First-principles data

Compound; Space group; Theory; Result
LaIr; No. 63; DFT (r2SCAN); "plasma frequency 2.05 eV; rms Fermi velocity 4.62 ×10⁵ m/s; resistivity times mean free path 59.8 ×10⁻¹⁶ Ω m²; lowest plasma frequency 1.42 eV; highest plasma frequency 2.86 eV; resistivity times mean free path along best axis 34.4 ×10⁻¹⁶ Ω m²"
NaHg2UCl6; No. 225; r2SCAN+U shifted to the HSE06 gap; "refractive index at long wavelengths 1.97; electronic permittivity 3.89; refractive index at 589 nm 1.90; onset of direct absorption at 1 per μm 1.38 eV; calculated onset above band gap 0.09 eV; onset of direct absorption at 10 per μm 3.36 eV"